Computed values

Crystal  Symmetry  Case  Theory  Remark  Result
orthorhombic PdF4 (palladium tetrafluoride)  No. 43  Pd_i, in equilibrium with the host's decomposition products  r2SCAN with HSE06 band edges  further charges may be stable  defect formation energy of the +2 charge state for E_F at the valence band edge -0.41 eV; defect formation energy of the +1 charge state for E_F at the valence band edge 0.65 eV; defect formation energy of the 0 charge state for E_F at the valence band edge 2.59 eV
tetragonal BaGdCo2O5 (barium gadolinium cobalt oxide)  No. 123  (1 0 1) facet, half a plane of Ba termination above O  DFT-r2SCAN  -  outward shift δz of outer Ba atoms with respect to mid-slab -0.16 Å
tetragonal SrCu2(BO3)2 (SCBO)  No. 121  (1 0 3) facet, O termination above Cu, from the bulk band edges  DFT-HSE06  -  valence band maximum below the vacuum level 5.75 eV
trigonal BaMg2P2 (barium magnesium phosphide)  No. 164  (0001) facet, Mg termination above P  r2SCAN+rVV10  -  surface energy per unit area 0.89 J m-2
tetragonal Zn2SnSiAs4  No. 82  H_i, optimal growth conditions for forming the defect  r2SCAN with HSE06 band edges  -  defect formation energy of the +1 charge state for E_F at the valence band edge 1.05 eV; defect formation energy of the -1 charge state for E_F at the valence band edge 2.64 eV
CdGa4As4Se  R3m  Sm on Cd's site  r2SCAN with HSE06 band edges  4f levels left out  (0/+) charge transition level above the VBM 1.11 eV; (0/+) charge transition level below the CBM 0.00 eV
Zr2Si0.25Rh0.75  I4/mcm  random alloy  DFT-r2SCAN  -  E_mix 17.1 meV atom⁻¹; regular-solution coefficient of the mixing energy 0.273 eV per shared site; spin magnetisation per atom 0.00 μB/atom; volumetric mass density 7.51 g/cm^3; excess volume relative to Vegard's law -0.5 %
tetragonal Rb3Mn2Cl7 (rubidium manganese chloride)  No. 139  (1 0 1) facet, half a plane of Rb termination above Cl, Rb and Cl, from the bulk band edges  r2SCAN+U+rVV10  -  electron affinity (EA) 1.30 eV
diamond cubic silicon  No. 227  Zn_Si–N_Si  DFT-HSE06  -  E_b for Fermi energy at the valence band edge (isolated defects minus complex) 1.56 eV; E_b for Fermi energy at mid-gap (isolated defects minus complex) 2.09 eV; E_b for Fermi energy at the conduction band edge (isolated defects minus complex) 1.36 eV; E_b for neutral defects (isolated defects minus complex) 2.03 eV
monoclinic C7H10N2  No. 14  V_C, 4e site (0.24, 0.66, 0.52)  r2SCAN+rVV10 with HSE06 band edges  further charges may be stable; From another starting structure this defect rearranged the whole cell, so a lower form exists, its energies are upper limits, and its levels may be wrong  number of unpaired electrons (q = +1) 1; number of unpaired electrons (q = 0) 0.00
skutterudite iridium triarsenide(1 0 0) surface  -  half a plane of As termination above As and Ir, from the bulk band edges  DFT-r2SCAN  -  valence band maximum below the vacuum level 4.63 eV
monoclinic hafnium dioxide  No. 14  N_O–C_O  PBE0  C_O–N_O(+7) may not be converged; the host may rearrange around C_O(+6); C_O(+6) may not be converged; a level of C_O–N_O may be missing  E_b for (C_O-N_O)^{7+} formed from C_O^{6+} + N_O^{+} (isolated defects minus complex) 0.34 eV